DFT results

Q: What does DFT-r2SCAN give for Pb₅S₂SeTe₂ [I4mm] (biaxially strained by +3% in the (110) plane)?
A: The mean electron mass is 0.58 m_e.

Task: estimate the r2SCAN-L result for Al₂Ga₂Lu [I4/mmm] (biaxially strained by +2% in the (001) plane).
Answer: volume 18.6 Å³/atom

Q: What does DFT-r2SCAN give for MnFe4Al3 [P4/mmm] (+2% uniaxial strain along [001]) (remark: doubtful: it relaxed to a cell whose proportions differ from the given one's by over 8%)?
A: The density of states within about 0.2 eV of the Fermi level is 0.723 states/eV per atom, the spin polarisation near the Fermi level is -48.75 %, the largest spin moment on one atom is 3.242 μB, the orbital moment of the most magnetic element is 0.012 μB, the energy relative to the unstrained cell is 12.84 meV/atom and the uniaxial stress, positive in tension is 6.255 GPa.

Q: What does DFT-PBEsol give for W3GaC2 [P63/mmc]?
A: The density of states within about 0.4 eV of the Fermi level is 0.596 states/eV per atom.

Q: What does DFT-r2SCAN give for CdZn3O4 [R-3m] (-2% biaxial strain in the (0001) plane)?
A: The lattice constant a is 3.032 Å, the lattice constant c is 31.16 Å, the density is 7.481 g/cm³, the mean distance to the nearest neighbour is 2.155 Å, the shortest distance from Cd to its first shell of neighbours is 2.322 Å and the longest distance from Cd to its first shell of neighbours is 2.322 Å.

Experiment gives unstrained Ge (Fd-3m) a hole mass of 0.35 m_e (300 K, density-of-states).
Q: What does GFN1-xTB (tight binding) give for germanium [P4₃2₁2] (biaxially strained by +1% in the (001) plane)?
A: The hole mass (harmonic mean over directions) is 0.208 m_e, the energy relative to the unstrained cell is 1.943 meV/atom and the mean in-plane stress, positive in tension is 1.369 GPa.

Q: What does HSE06+D3 give for alpha-CF4 [C2/c]?
A: The density is 2.183 g/cm³, the mean distance to the nearest neighbour is 1.326 Å, the β of the conventional cell is 121.0 °, the shortest distance from C to its first shell of neighbours is 1.325 Å and the longest distance from C to its first shell of neighbours is 1.326 Å.

Task: estimate the r2SCAN+D3(BJ) result for YHBrI [P3̄m1].
Answer: mean electron mass 0.95 m_e